Co4P (cobalt phosphide) (P2_13, #198); DFT-r2SCAN; magnetization M 1.18 μ_B/atom
Al2MgO4 spinel (Fd-3m, #227); r2SCAN+rVV10; magnetization M 0.00 μ_B/atom
Ba4LiSbSe3 (P6_3/mmc, #194); DFT-r2SCAN; magnetization M 0.00 μ_B/atom
Ge2LiMnO6 (C2/c, #15); DFT-r2SCAN; magnetization M 0.00 μ_B/atom